Simulation summary

gaseous SeMe(NHtBu), name: (tert-butylamido)(methyl)selenium
functional: ωB97M-V//ωB97X-D3(BJ)
weight of Se-centered 4p orbitals in the vertical-ionization hole orbital: 88 %
weight of H-centered 1s orbitals in the vertical-ionization hole orbital: 5 %
rms radius of the hole orbital for vertical ionization: 1.6 Å

gaseous SeH(OSiMe3), name: hydrido(trimethylsiloxo)selenium
functional: ωB97M-V//ωB97X-D3(BJ)
weight of Se-centered 4p orbitals in the vertical-ionization hole orbital: 83 %
weight of O-centered 2p orbitals in the vertical-ionization hole orbital: 14 %
rms radius of the hole orbital for vertical ionization: 1.5 Å